compound & method & result \\
\hline
AlAs(110)/tetragonal BaTiO3(110), coincidence cell 3 & r2SCAN+rVV10 & work of interfacial separation 1.27 J/m^2; shortest nearest-neighbor distance across the interface 1.78 Å \\
MoTe2/PtSSe bilayer & r2SCAN+rVV10 & binding energy between the layers 15.8 meV Å⁻²; interlayer separation 3.69 Å; interface dipole -0.0973 eV \\
LaTaO4(100)/GaAs(110) & r2SCAN+rVV10 & work of interfacial separation 0.804 J/m^2; shortest nearest-neighbor distance across the interface 2.01 Å; interface dipole -1.64 eV \\
ScAs(100)/Ru(0001), coincidence cell 2 & r2SCAN+rVV10 & work of interfacial separation 2.83 J/m^2; shortest nearest-neighbor distance across the interface 2.47 Å; interfacial contact potential -0.792 eV \\